First-principles data

Q: What does LAK on r2SCAN geometries give for an H atom (neighbours Ga at 1.62 Å (which has 3 O); nearest O at 2.58 and 2.60 Å) at an O vacancy holding one H (charge 0; as H on metal; the missing O was bonded to 1 In and 3 Ga; nearest metals Ga at 1.7 Å, In at 2.2 Å, Ga at 2.3 Å, Ga at 2.4 Å and Ga at 3.0 Å) in a-In–Ga–Zn–O with cation ratio In:Ga:Zn = 1:3:2 (remark: a learned potential made the glass; this form is never the stable one in HSE06)?
A: The net s spin on the atom (in its PAW sphere) is 0.021 electrons.

Task: estimate the DFT-PBEsol result for cerium-doped tetragonal ZrO2 (space group P42/nmc) with clustered, neighbouring dopants occupying 12.5% of the cation sites (σ = 0, Zr28Ce4O64 supercell) (remark: the same calculation in r2SCAN+rVV10 missed its lab check).
Answer: energy relative to the polar Pca21 phase 4.3 meV per formula unit

Q: What does ωB97M-V/SMD//B3LYP-D4 with 12 explicit outer waters give for aqueous [MoF3(OH)3]²⁻ (octahedral, triplet) (remark: a species may have a lower form)?
A: The total intrinsic atomic orbital charge on the outer waters is -0.51 e.

Q: What does HSE06 ΔSCF on r2SCAN+rVV10 geometries give for an N atom (in C6H18HfN3; bonded to 2 C and Hf; one of 3 alike) of the adsorbed product of the step Si-H* + Hf(NMe2)4 → Si-Hf(NMe2)3* + HNMe2 on H-terminated 4H-SiC(0001) (one H per surface Si) (adsorbed at an areal density of 1.02/nm²) (remark: not checked against measurements; the product may have lower forms)?
A: The core-level N 1s binding-energy shift (relative to N bonded to 2 C and Hf in gaseous Hf(NMe2)4) is 0.26 eV.